{"compound": "Cs₃Dy₂YTe₆", "space_group": "C2/m", "method": "r2SCAN+rVV10", "electron density of states mass [m_e]": 1.2, "effective density of conduction states at 300 K [per cm³]": 3.3e+19, "distance to the next conduction band [eV]": 0.29, "hole mass [m_e]": 0.53, "hole density of states mass [m_e]": 1.1, "effective density of valence states at 300 K [per cm³]": 2.9e+19}
{"compound": "V₂Co₉Zn", "space_group": "P4/mmm", "method": "DFT-r2SCAN", "site moments (V) [μB]": -1.25, "site moments (Zn) [μB]": -0.05}
{"compound": "TaPd₅Zn", "space_group": "P4/mmm", "method": "DFT-r2SCAN", "mean Bader basin volume (Ta) [Å³]": 12.8, "mean Bader basin volume (Pd) [Å³]": 16.9, "mean Bader basin volume (Zn) [Å³]": 11.6}
{"compound": "Ba₃NiC₄", "space_group": "C2/m", "method": "DFT-r2SCAN", "states at the Fermi level [per eV per atom]": 0.42}